DD-PBE0 gives O_i in a melt-quenched a-InGaZnO4 model, dT/dt = -270 K/ps during the quench (at a site where it rests at charge 0 as a peroxide ion, with O bonded to Ga at 1.98 Å, Ga at 2.12 Å, and O bonded to In at 2.09 Å, In at 2.22 Å) (remark: a learned potential made the glass; not checked against measurements, and a related check on crystals missed; one site in one model) an E_CBM - E(0/2-) of 1.67 eV and an E(0/2-) - E_VBM of 1.62 eV.